Simulation summary

Within r2SCAN with spin–orbit coupling, n-type carriers in tetragonal Sc2WO6 [#136] is found to have a maximum PF/τ at room temperature of 10 ×10¹⁰ W/(m K² s), a maximum PF/τ at 600 K of 17 ×10¹⁰ W/(m K² s) and a maximum PF/τ at 900 K of 18 ×10¹⁰ W/(m K² s).
N-type carriers in hexagonal ordered Ba0.5Sr0.5As [#189] was studied in r2SCAN with spin–orbit coupling (remark: The undoped crystal's own electrons and holes change the coefficient by 10 μV/K or more up to 10¹⁸ per cm³ at 600 K and up to 10¹⁹ at 900 K, and the second set's often at heavier doping and lower temperature too. Those values hang on the gap, and on giving electrons and holes the same relaxation time. r2SCAN usually makes a gap too narrow. HSE06 gives these bands a gap of 0.82 eV), where its peak relaxation-time-normalized power factor at room temperature with S at least 100 μV K⁻¹ in absolute value equals 23 ×10¹⁰ W/(m K² s).
N-type carriers in orthorhombic ordered Sr0.5Ca0.5HfO3 [#44] was studied in HSE06 with spin–orbit coupling, where its peak relaxation-time-normalized power factor at 600 K with S at least 100 μV K⁻¹ in absolute value equals 12 ×10¹⁰ W/(m K² s) and its peak relaxation-time-normalized power factor at 900 K with S at least 100 μV K⁻¹ in absolute value equals 30 ×10¹⁰ W/(m K² s).
Holes in the valence band of tetragonal BeCdSn2P4 [#82] was studied in r2SCAN with spin–orbit coupling, where its peak relaxation-time-normalized power factor at room temperature with S at least 100 μV K⁻¹ in absolute value equals 9.2 ×10¹⁰ W/(m K² s) and its peak relaxation-time-normalized power factor at 600 K with S at least 100 μV K⁻¹ in absolute value equals 40 ×10¹⁰ W/(m K² s).
N-type carriers in trigonal In2SeS2 [#164] was studied in HSE06 with spin–orbit coupling, where its maximum PF/τ at room temperature equals 7.4 ×10¹⁰ W/(m K² s), its maximum PF/τ at 600 K equals 20 ×10¹⁰ W/(m K² s) and its maximum PF/τ at 900 K equals 37 ×10¹⁰ W/(m K² s).
N-type carriers in half-Heusler MgCuBi was studied in HSE06 with spin–orbit coupling, where its maximum PF/τ at room temperature equals 0.47 ×10¹⁰ W/(m K² s), its maximum PF/τ at 600 K equals 1.9 ×10¹⁰ W/(m K² s) and its maximum PF/τ at 900 K equals 4.4 ×10¹⁰ W/(m K² s).
Holes in the valence band of monoclinic Ga2Ge2O7 [#14] was studied in r2SCAN with spin–orbit coupling, where its maximum PF/τ at room temperature equals 28 ×10¹⁰ W/(m K² s), its maximum PF/τ at 600 K equals 32 ×10¹⁰ W/(m K² s) and its maximum PF/τ at 900 K equals 31 ×10¹⁰ W/(m K² s).
Within HSE06 with spin–orbit coupling, holes in the valence band of orthorhombic ordered ZnTe0.8S0.2 [#44] is found to have a maximum PF/τ at room temperature of 5.5 ×10¹⁰ W/(m K² s), a maximum PF/τ at 600 K of 11 ×10¹⁰ W/(m K² s) and a maximum PF/τ at 900 K of 17 ×10¹⁰ W/(m K² s).